First-principles data

Within LDA, ZrPd2Au [I4/mmm] is found to have a density of states within about 0.2 eV of the Fermi level of 0.320 states/eV per atom and a mean Fermi velocity of 6.012 10⁵ m/s.
Within HSE06, monoclinic MgSn$_2$ [C2/m, No. 12] (keeping the InSn$_2$ lattice) is found to have a density of states within about 0.2 eV of the Fermi level of 0.476 states/eV per atom and a mean Fermi velocity of 10.38 10⁵ m/s.
Within PBEsol, orthorhombic Zr$_2$AgIn [Pmm2, No. 25] is found to have a density of states within about 0.2 eV of the Fermi level of 0.838 states/eV per atom, a mean Fermi velocity of 2.755 10⁵ m/s, a shear modulus (Hill average) of 34.37 GPa, a Young's modulus (Hill average) of 93.29 GPa, a Drude plasma energy (mean over directions) of 3.697 eV and a resistivity times mean free path, ρλ (mean over directions) of 13.66 10⁻¹⁶ Ω m².
Within r2SCAN-L, tetragonal NbTiZnIn [P4mm, No. 99] (keeping the HfTiZnIn lattice) is found to have a density of states within about 0.2 eV of the Fermi level of 0.722 states/eV per atom and a mean Fermi velocity of 2.839 10⁵ m/s.
Within r2SCAN+rVV10, orthorhombic Ta$_3$NbW$_2$Ru$_2$ [Pmm2, No. 25] is found to have a density of states within about 0.2 eV of the Fermi level of 0.364 states/eV per atom.
Within r2SCAN+rVV10, Ti3In [I4/mmm] is found to have a density of states within about 0.2 eV of the Fermi level of 0.796 states/eV per atom and a mean Fermi velocity of 2.720 10⁵ m/s.
Within HSE06, orthorhombic Si$_7$C [Amm2, No. 38] (ε$_{biax}$ = -1% in the (010) plane) is found to have a density of states within about 0.2 eV of the Fermi level of 0.042 states/eV per atom.
Within r2SCAN, MoGa [Cmcm] is found to have a density of states within about 0.2 eV of the Fermi level of 0.780 states/eV per atom and a mean Fermi velocity of 3.694 10⁵ m/s.
BaAl [Imma] was studied in SCAN, where its density of states within about 0.2 eV of the Fermi level equals 0.612 states/eV per atom and its mean Fermi velocity equals 4.905 10⁵ m/s.
Within HSE06, rhombohedral SrPtZn$_2$ [R$\bar{3}$m, No. 166] is found to have a density of states within about 0.2 eV of the Fermi level of 0.420 states/eV per atom and a mean Fermi velocity of 6.868 10⁵ m/s.
monoclinic ordered Ga$_{0.8}$In$_{0.2}$ [C2/m, No. 12] was studied in r2SCAN, where its density of states within about 0.2 eV of the Fermi level equals 0.307 states/eV per atom, its Drude plasma energy (mean over directions) equals 6.745 eV and its resistivity times mean free path, ρλ (mean over directions) equals 12.66 10⁻¹⁶ Ω m².
tetragonal MoPtNi$_2$ [I4/mmm, No. 139] was studied in TM, where its density of states within about 0.2 eV of the Fermi level equals 0.803 states/eV per atom and its mean Fermi velocity equals 3.427 10⁵ m/s.
orthorhombic SrCaPt$_2$Ga [Imm2, No. 44] (biaxially strained by -1.5% in the (010) plane, cell otherwise fixed) was studied in HSE06, where its density of states within about 0.2 eV of the Fermi level equals 0.281 states/eV per atom, its energy relative to the unstrained cell equals 5.801 meV/atom and its mean in-plane stress, positive in tension equals -2.796 GPa.
rhombohedral NiAlO$_3$ [R$\bar{3}$, No. 148] was studied in r2SCAN, where its density of states within about 0.2 eV of the Fermi level equals 0.410 states/eV per atom, its spin polarisation near the Fermi level equals 100 % and its largest spin moment on one atom equals 1.010 μB.
monoclinic Pt$_2$AgAu [P2/m, No. 10] (biaxially strained by +2% in the (001) plane, cell otherwise fixed) was studied in WC, where its density of states within about 0.2 eV of the Fermi level equals 0.557 states/eV per atom and its mean Fermi velocity equals 5.603 10⁵ m/s.
tetragonal Cu$_4$MnSe$_4$ [I$\bar{4}$2m, No. 121] was studied in N12, where its density of states within about 0.2 eV of the Fermi level equals 0.351 states/eV per atom, its spin polarisation near the Fermi level equals 99.60 % and its largest spin moment on one atom equals 2.993 μB.